Simulation summary

r²SCAN+rVV10//rev-vdW-DF2 gives CH3OH* → CH2OH* + H* on Rh(111) with 1.3 hfac ligands per nm² preadsorbed (1.57 nm² cell, hfac: hexafluoroacetylacetonate) (remark: not checked against measurements; the slab's lower magnetic state isn't used) a surface reaction energy ΔE, each adsorbate in its own cell of -0.03 eV.
optB88-vdW//rev-vdW-DF2 gives the reaction Ir(C2H4)2(acac)* → Ir(CH3C(O)CHC(CH2)O)(C2H4)2* + H* on Ir(100) (acac: acetylacetonate) (remark: this method puts whole depositions too far uphill; a bond is so stretched that an adsorbate may be little more than its pieces) a surface reaction energy ΔE, each adsorbate in its own cell of -0.81 eV.